| crystal | symmetry | case | method | remark | A_iso(⁶⁹Ga) [MHz] | anisotropic part (A∥ − a_iso)/2 of the ⁶⁹Ga hyperfine interaction [MHz] |
|---|---|---|---|---|---|---|
| monoclinic Ga₂O₃ | - | Ge_Ga-Oᵢ, charge 0, spin 1/2, on the Ga site with 4 O at a mean 1.84 Å, about C1 symmetry, nucleus: Ga with 6 O at 1.93 to 2.07 Å, 2.89 Å from the atom with the most spin | HSE06 | this charge is never the stable one; the isotropic part lacks core polarization | -23.9 | -0.53 |
| α-GaN | - | In_Ga-Mn_Ga, charge +2, spin 1, about C1 symmetry, nucleus: Ga with 4 N at 1.92 to 2.03 Å, 3.19 Å from the atom with the most spin | PBEsol on HSE06 geometries | the isotropic part lacks core polarization | 24.3 | 2.37 |
| zinc-blende GaAs | F4̄3m | B_Ga-Ga_As, charge +1, spin 1/2, about Cs symmetry, nucleus: Ga with 4 As at 2.45 to 2.48 Å, 6.08 Å from the atom with the most spin, mean of 2 alike | HSE06 | probably depends on the cell's size; the isotropic part lacks core polarization | 18.1 | 4.84 |